First-principles data

tetragonal YAgOS (I-4m2), external pressure of 6 GPa / PET-MAD-S 1.6 (machine-learned potential) / lowest optical phonon at the zone centre (negative if imaginary) -227.9 cm⁻¹
WC-type MoP, -1.2% biaxial strain parallel to (0001) / DFT-PBEsol / lowest optical phonon at the zone centre (negative if imaginary) 415.8 cm⁻¹